First-principles data

Calculations on Ag2Al3 (P-3m1) with DFT-r2SCAN yield a density of states within about 0.2 eV of the Fermi level of 0.274 states/eV per atom.
Calculations on Cd2Hg3S3Se2 (R3m) with DFT (LDA) yield a volume of 25.9 Å³/atom.
Calculations on LaBiAl2O6 (I-42m, #121) with PET-OMat-S (machine-learned potential) yield a volume of 11.1 Å³/atom.
Calculations on a 2D form of InI with DFT-PBE yield an ionization potential of 4.88 eV.
Experimentally, As2S3 (phase not stated) has a smallest direct gap of 2.8 eV (single crystal, absorption). With HSE06@PBE, we obtain for As2S3 (P-1) a calculated smallest direct gap of 2.650 eV.
Calculations on WMoRhCo (Pmmm, #47) (7.5 GPa) with DFT-PBEsol yield a density of states within about 0.2 eV of the Fermi level of 0.548 states/eV per atom and a mean Fermi velocity of 5.972 10⁵ m/s.
With rev-vdW-DF2, we obtain for Mo3VTe8 (P-6m2, #187) (-3% (0001) biaxial strain) a volume of 24.3 Å³/atom.
With rev-vdW-DF2, we obtain for WAs (I41md, #109) (remark: without LO-TO splitting) a highest zone-center phonon of 274 cm-1.